Computed values

| formula | space group | functional | result |
|---|---|---|---|
| Al<sub>3</sub>ZnSc<sub>2</sub> | No. 25 | r²SCAN | average net Bader charge per Sc atom 1.38 e; average net Bader charge per Zn atom -1.51 e; average net Bader charge per Al atom -0.42 e |
| 1T-Nb<sub>2</sub>CS<sub>2</sub> | - | r2SCAN+rVV10 | average net Bader charge per Nb atom 1.80 e; average net Bader charge per C atom -1.89 e; average net Bader charge per S atom -0.85 e |
| Cs6InS4 | P63mc | r2SCAN+rVV10 | average net Bader charge per Cs atom 0.71 e; average net Bader charge per In atom 1.21 e; average net Bader charge per S atom -1.30 e |
| C<sub>5</sub>H<sub>18</sub>Cl<sub>3</sub>N<sub>5</sub>O<sub>3</sub>RuS | No. 4 | r2SCAN+rVV10 | average net Bader charge per Ru atom 1.16 e; average net Bader charge per C atom 0.23 e; average net Bader charge per O atom -1.28 e; average net Bader charge per N atom -1.17 e; average net Bader charge per H atom 0.38 e; average net Bader charge per S atom 2.20 e |
| Ca4OCl6 | P63mc | r²SCAN | average net Bader charge per Ca atom 1.61 e; average net Bader charge per O atom -1.47 e; average net Bader charge per Cl atom -0.83 e |
| FeMn<sub>2</sub>F<sub>8</sub> | No. 121 | r2SCAN+U | average net Bader charge per Mn atom 1.91 e; average net Bader charge per Fe atom 2.12 e; average net Bader charge per F atom -0.74 e |
| K2AuPuO6 | I4/mmm | r2SCAN+U | average net Bader charge per K atom 0.88 e; average net Bader charge per Au atom 1.29 e; average net Bader charge per Pu atom 2.76 e; average net Bader charge per O atom -0.97 e |
| Ga<sub>3</sub>InAu<sub>4</sub>Ba<sub>2</sub> | No. 115 | r²SCAN | average net Bader charge per Ba atom 1.32 e; average net Bader charge per Au atom -1.00 e; average net Bader charge per In atom 0.38 e; average net Bader charge per Ga atom 0.32 e |